DFT results

one W atom replacing one Si atom 4.6 Å under the Si-terminated (111) face of NiSi2, W moves off-site on relaxation | rev-vdW-DF2 | W height above the topmost atoms of the clean surface -2.23 angstrom | off-site displacement of W 2.39 angstrom | closest tungsten–silicon contact distance 2.47 angstrom | closest tungsten–nickel contact distance 2.73 angstrom | Bader net atomic charge Q(W) 0.09 e | Δr_max (host atoms) 0.31 angstrom
W_Mo defect 2.4 Å beneath the Si-terminated hexagonal MoSi2(10-11) surface | rev-vdW-DF2 | W height above the topmost atoms of the clean surface -2.37 angstrom | off-site displacement of W 0.00 angstrom | closest tungsten–silicon contact distance 2.51 angstrom | Bader net atomic charge Q(W) 0.11 e | Δr_max (host atoms) 0.02 angstrom
one W atom replacing one Al atom 4.0 Å under the Al-terminated (110) face of Al3Ta | rev-vdW-DF2 | W height above the topmost atoms of the clean surface -3.90 angstrom | off-site displacement of W 0.07 angstrom | closest tungsten–tantalum contact distance 2.71 angstrom | closest tungsten–aluminum contact distance 2.82 angstrom | Bader net atomic charge Q(W) -1.33 e | Δr_max (host atoms) 0.07 angstrom
W in place of one Ir atom 2.3 Å below the Al/Ir-terminated IrAl(110) surface | rev-vdW-DF2 | W height above the topmost atoms of the clean surface -2.03 angstrom | off-site displacement of W 0.33 angstrom | closest tungsten–iridium contact distance 2.45 angstrom | closest tungsten–aluminum contact distance 2.65 angstrom | Bader net atomic charge Q(W) -0.33 e | Δr_max (host atoms) 0.32 angstrom
W substituting for one Rh atom in the first layer of the Rh(100) surface | rev-vdW-DF2 | W height above the topmost atoms of the clean surface -0.05 angstrom | off-site displacement of W 0.05 angstrom | closest tungsten–rhodium contact distance 2.59 angstrom | Bader net atomic charge Q(W) 0.90 e | Δr_max (host atoms) 0.07 angstrom
W in place of one Si atom in the top plane of the Si-terminated C49-TiSi2(021) surface, axes a < c < b | rev-vdW-DF2 (remark: the real surface would probably be partly covered by its own adatoms; metastable, as the impurity lies lower away from the site) | W height above the topmost atoms of the clean surface 0.08 angstrom | off-site displacement of W 0.21 angstrom | closest tungsten–silicon contact distance 2.45 angstrom | closest tungsten–titanium contact distance 2.64 angstrom | Bader net atomic charge Q(W) -0.50 e | Δr_max (host atoms) 0.18 angstrom